| formula | system | method | remark | vertical charge transition level above the In0.5Ga0.5As VBM (charge 0 → -1) [eV] | relaxation energy after the vertical transition from charge 0 to -1 [eV] | mass-weighted distortion ΔQ (0/-1) [amu^½ Å] |
|---|---|---|---|---|---|---|
| a Ga vacancy near the interface of Al2O3 on As-terminated In0.5Ga0.5As(001) | 5.4 Å into the In0.5Ga0.5As from interface 2, the lower As-terminated (001) face of In0.5Ga0.5As against Al2O3, at a site bonded to 4 As | hybrid DFT (HSE06) | one site in one model; a metastable level; the defect moves or rebonds away from this site; includes a wider rearrangement of the stack; this method missed its lab check | 0.53 | 0.26 | 3.9 |